Computed values

* alpha-GaN(10-10), 5.5 Å thick: DFT-PBE E<sub>vac</sub> − E<sub>VBM</sub> 5.72 eV; vs expt.: GaN (P63mc): ionisation energy 7.5 eV (p-type; sum of electron affinity and band gap)
* Sc<sub>4</sub>SeTe<sub>5</sub> (space group #8), two-dimensional (2D) nanosheet, 1L: vdW-DF E<sub>vac</sub> − E<sub>VBM</sub> 5.34 eV
* wurtzite MgO(11-20) (space group #186), 8.3 Å thick: DFT-PBEsol E<sub>vac</sub> − E<sub>VBM</sub> 5.58 eV; vs expt.: MgO (Fm-3m): ionisation energy 9.1 eV (UPS)
* Cd2ZnS2Se (space group Imm2), (010) surface, 4.1 Å film: DFT-PBE E<sub>vac</sub> − E<sub>VBM</sub> 5.56 eV
* RbLuOS(11-20) (space group #160), 3.7 Å thick: HSE06@PBE E<sub>vac</sub> − E<sub>VBM</sub> 5.61 eV
* AlN (space group Fm-3m), (110) surface, 8.6 Å film: SCAN E<sub>vac</sub> − E<sub>VBM</sub> 4.75 eV; vs expt.: AlN (P63mc): ionisation energy 9.5 eV (air-exposed epitaxial film, unchanged after sputter and anneal, synchrotron ARUPS)
* HfO<sub>2</sub>(100) (space group #29), 10.4 Å thick: DFT-PBE E<sub>vac</sub> − E<sub>VBM</sub> 6.94 eV
* InGaS2 (space group P-3m1), sheet, 1 layer: PBE+D3 (remark: doubtful) E<sub>vac</sub> − E<sub>VBM</sub> 6.14 eV
* zinc-blende AlAs(110), 4.1 Å thick: HSE06@PBE E<sub>vac</sub> − E<sub>VBM</sub> 6.07 eV; vs expt.: AlAs (F-43m): ionisation energy 6 eV
* MgZnCl<sub>4</sub>, Zn-site Cu (CuZn) in a sheet, x_Cu = 16.7%: AM05 E<sub>vac</sub> − E<sub>VBM</sub> 7.05 eV
* In2SbAs (space group Cm), (010) surface, 6.7 Å film: DFT-PBEsol E<sub>vac</sub> − E<sub>VBM</sub> 4.74 eV
* HfSiTe<sub>4</sub>(110) (space group #36), 11.4 Å thick: LAK E<sub>vac</sub> − E<sub>VBM</sub> 4.82 eV
* ZnGeN<sub>2</sub>(11-20) (space group #160), 4.8 Å thick: hybrid DFT (HSE06) E<sub>vac</sub> − E<sub>VBM</sub> 6.41 eV
* Ga3AlN4 (space group Cm), (010) surface, 7.9 Å film: DFT-PBE E<sub>vac</sub> − E<sub>VBM</sub> 5.69 eV
* Mg2ZnO3 (space group Immm), (010) surface, 8.6 Å film: PBE+D4 E<sub>vac</sub> − E<sub>VBM</sub> 5.03 eV
* alpha-cristobalite SiO<sub>2</sub>(001) (space group #92), 5.3 Å thick: DFT-PBEsol E<sub>vac</sub> − E<sub>VBM</sub> 7.93 eV; vs expt.: SiO2 (amorphous): ionisation energy 9.4 eV